According to DFT-LDA, Pt2RuIrO8 (Immm, No. 71) (remark: doubtful: it includes the strain energy of another functional's geometry) has an energy of mixing from RuPtO4 and IrPtO4 in the Cmmm structure of 1.524 meV/atom. At the CHGNet 0.3.0 (machine-learned potential) level, SnCSi (Imm2, No. 44) (+2.4% biaxial strain parallel to (001)) shows an energy relative to the unstrained cell of 5.839 meV/atom and a mean in-plane stress, positive in tension of 2.329 GPa.